When AlH(CH3)Cl/γ-TiAl(110) (Al-terminated) is calculated with rev-vdW-DF2, the Al–Cl bond length in the adsorbate is 2.38 Å and the Al–H bond length in the adsorbate is 1.80 Å.